{"formula": "In3PAsSb", "sg": "Cm", "xc": "DFT-PBE", "E_f [eV/atom]": -0.17}
{"formula": "BaSrTi2O6", "sg": "Amm2", "xc": "DFT-PBE", "E_f [eV/atom]": -3.09}
{"formula": "Nb2Zr2TiN5", "sg": "R-3m", "xc": "rev-vdW-DF2", "remark": "doubtful: it includes the strain energy of another functional's geometry", "E_f [eV/atom]": -1.59}
{"formula": "Hf5Se6Te4", "sg": "P3m1", "xc": "DFT-PBE", "remark": "doubtful: it includes the strain energy of another functional's geometry", "E_f [eV/atom]": -1.22}